First-principles data

Q: What does r2SCAN+rVV10 give for ferroelectric LiTaO3 in R3c?
A: The calculated band gap Eg is 4.38 eV.
Measurements on it find a band gap of 4.8 eV.